Calculated properties

Hf1 Ni11 P1 (C2/m), neutral Va_{Ni} center (next to 2 Hf, 9 Ni and 1 P), 26-atom cell, from the pure elements
functional: r²SCAN
formation enthalpy: 1.1 eV

B2 Mn1 O6 Sr1 (R-3), neutral Mn_{Sr} center, 40-atom cell, from the pure elements
functional: MS1
remark: doubtful: it includes the strain energy of another functional's geometry
formation enthalpy: 4.5 eV

Cu4 Si3 Sr2 Zn1 (P-4m2), neutral Cu_{i} center, 30-atom cell, from the pure elements
functional: HSE06
remark: doubtful: it includes the strain energy of another functional's geometry
formation enthalpy: 1.4 eV

As5 La8 P1 (I-4), neutral Va_{La} center (3-fold site), 28-atom cell, from the pure elements
functional: AM05
remark: doubtful: it includes the strain energy of another functional's geometry
formation enthalpy: 2.1 eV